Computed values

With r2SCAN+rVV10, we obtain for the (3-1-21) surface plane of Pd15P2 (space group R-3) a surface energy σ of 1.82 J/m2.

With r2SCAN+rVV10, we obtain for Ga5As3Te3 (space group Pmm2) a ΔH_f of -0.40 eV atom⁻¹.

With r2SCAN+rVV10, we obtain for a neutral S-site vacancy (VS) in Zr4PbS8 (space group R-3m) a change in total supercell magnetisation on introducing a vacancy of 0.00 Bohr magnetons.

Calculations on TlPt (space group P6/mmm) with r2SCAN with the RPA's correction yield a RPA-corrected average energy of a set of vacancies of 0.95 eV.

With DFT (r2SCAN), we obtain for NaTaN2 (space group P2/c) a calculated min. direct gap of 1.95 eV.

With r2SCAN+U, quasi-harmonic to first order, we obtain for MoMg2O4 (space group Pbca) an α_V/3 (300 K, r2SCAN+U) of 5.5 ppm/°C, a r²SCAN+U average coefficient of linear thermal expansion between 300 and 1000 K of 7.2 ppm/°C, a r2SCAN+U Grüneisen parameter γ at 300 K of 0.95 and a r2SCAN+U thermal pressure coefficient at 300 K of 2.70 MPa/K.

Calculations on CoTeO3 (space group Pnma) with r2SCAN+U+rVV10 yield a rigidity modulus of 57 GPa and a modulus of elasticity of 146 GPa.

Calculations on Zn2Sn2As3P (space group C2) with r2SCAN+rVV10 yield a mass density of 5.34 g cm⁻³, an energy relative to competing phases of 2 meV/atom and a cohesive energy of 3.13 eV atom⁻¹.

With DFT (r2SCAN), we obtain for IrHf7O16 (space group P1) a ΔH_f of -3.35 eV atom⁻¹.

With r2SCANh, we obtain for SnHgCu2TeSe3 (space group Cm) a net spin moment of 0.00 μB/atom.

Calculations on SbTeSe (space group C2/m) with optB86b-vdW yield a mean atomic volume of 30.1 Å3/atom.

Calculations on AgCaSeF (space group P4/nmm) with hybrid DFT (HSE06) yield a calculated min. direct gap of 2.11 eV.